Computed values

Task: estimate the SCAN result for tetragonal Ce2BiO2 in I4/mmm, tetragonal (+3% isotropic strain within the (100) plane) (remark: doubtful: the average over energy may be far from the value at the Fermi level itself, and can even change the other way).
Answer: average DOS within approximately ±0.2 eV of the Fermi level 0.925 states/eV per atom

Q: What does PET-MAD-S 1.6 (machine-learned potential) give for cubic TaAl2 in Fm-3m, cubic?
A: The atomic volume is 20.0 Å³/atom.

Task: estimate the GGA-PBEsol result for rhombohedral NiPtAl5 in R3m, rhombohedral.
Answer: average DOS within approximately ±0.2 eV of the Fermi level 0.400 states/eV per atom

Q: What does PET-OMat-S (machine-learned potential) give for Mo3Mn3IrAu in Pm?
A: The softest optical mode frequency at q = 0 (negative if unstable) is 77.64 cm⁻¹.

Task: estimate the AM05 result for tetragonal manganese nickel nitride in P-4m2, tetragonal.
Answer: average DOS within approximately ±0.4 eV of the Fermi level 0.977 states/eV per atom and maximum local spin moment 2.394 μB

Q: What does r²SCAN give for tetragonal Sn2GeSiO8 in I-4, tetragonal?
A: The theoretical band-gap energy is 2.28 eV.

Q: What does GGA-PBEsol give for rhombohedral cadmium germanium nitride in R3m, rhombohedral (at the lattice parameters of CdSiN2) (remark: doubtful)?
A: The avg. 1NN shell distance (Ge site) is 1.719 Å.

Q: What does MACE-MPA-0 (machine-learned potential) give for rhombohedral YInGa2O6 in R3, rhombohedral?
A: The incompressibility is 163 GPa.

Task: estimate the PBE+U result for Sb2Ni2Al2O9 in Pbam.
Answer: net magnetic moment μ 0.22 μB per atom

Q: What does rev-vdW-DF2 give for hexagonal Sn2SeTe3 in P-6m2, hexagonal (at the lattice parameters of Mo2SeTe3)?
A: The average DOS within approximately ±0.4 eV of the Fermi level is 0.636 states/eV per atom.

Q: What does PBE+D3(BJ) give for MoSTe in P3m1 (-0.5% biaxial strain in the (0001) plane)?
A: The unit-cell parameter a is 3.303 Å, the lattice parameter c is 25.78 Å, the volumetric mass density is 6.969 g cm⁻³, the mean nearest-neighbor separation is 2.536 Å, the shortest S nearest-neighbour distance is 2.410 Å and the distance from S to its farthest first-shell neighbor is 2.434 Å.

Task: estimate the DFT-LDA result for In6PAs5 in P3m1.
Answer: softest optical mode frequency at q = 0 (negative if unstable) 27.94 cm⁻¹

Task: estimate the HSE06@PBE result for CaPbHf2O6 in P4/mmm.
Answer: theoretical band-gap energy 4.47 eV

Task: estimate the GGA-PBE result for hexagonal LiRu6P4 in P-6m2, hexagonal.
Answer: softest optical mode frequency at q = 0 (negative if unstable) 99.77 cm⁻¹

Task: estimate the GGA-PBE result for monoclinic Fe3Pt3PdNi5 in Pm, monoclinic (+1.5% strain along the [100] axis, no transverse cell relaxation).
Answer: average DOS within approximately ±0.4 eV of the Fermi level 0.947 states/eV per atom, spin polarization near the Fermi level -54.65 %, maximum local spin moment 3.100 μB, E_strain 2.624 meV atom⁻¹ and uniaxial tensile stress (negative in compression) 4.524 GPa

Task: estimate the GGA-PBE result for monoclinic In2Ag3Sn2 in C2/m, monoclinic (+1.5% shear deformation between [100] and [010]).
Answer: mean nearest-neighbor separation 2.947 Å, shortest Ag nearest-neighbour distance 2.928 Å and distance from Ag to its farthest first-shell neighbor 2.995 Å